| Crystal | Space group | Case | Functional | Remark | Result |
|---|---|---|---|---|---|
| hexagonal Ti3C2Cr | No. 194 | - | DFT-r2SCAN | - | magnetic moment 0.32 μB per atom |
| rhombohedral sodium thioantimonate(III) | No. 161 | - | GLLB-SC | doubtful | electron effective mass 1.27 electron masses |
| cubic tantalum metal | No. 229 | - | RPBE | - | density of states within about 0.2 eV of the Fermi level 1.360 states/eV per atom; mean Fermi velocity 5.783 10⁵ m/s |
| ZrTiSi2 | Pmc21 | -2.4% biaxial strain in the (001) plane | DFT-PBEsol | - | volume 15.6 Å³ per atom |
| monoclinic Ga3Al2AsSb4 | No. 8 | -2% biaxial strain in the (001) plane | DFT-PBEsol | - | longest distance from As to its first shell of neighbours 2.500 Å; strain normal to the (001) plane 1.604 % |
| CoNiSi2 | P4/mmm | - | DFT-PBEsol | - | density 6.774 g/cm³; mean distance to the nearest neighbour 2.393 Å; lattice constant a 2.771 Å; lattice constant c 5.551 Å; mean distance from the Ni site to its 14 nearest neighbours 2.569 Å |
| trigonal Al4Se3S | No. 156 | - | DFT (LDA) | - | hole mass (harmonic mean over directions) 0.418 m_e |
| trigonal InGa3Se3S | No. 156 | at 2 GPa | LDA+SOC | - | hole mass (harmonic mean over directions) 0.216 m_e |
| cubic Mg4Te3Se | No. 215 | - | revTPSS | - | electron effective mass 0.21 electron masses |
| trigonal MnFePtNi9 | No. 156 | -0.8% biaxial strain in the (0001) plane | DFT-PBEsol | - | magnetic moment 0.98 μB per atom |
| tetragonal PbSn4Se5 | No. 139 | - | PET-OMAD-S (machine-learned potential) | - | volume 26.7 Å³ per atom |
| orthorhombic HfZrGe2O8 | No. 38 | - | SCAN | - | calculated band gap 1.50 eV |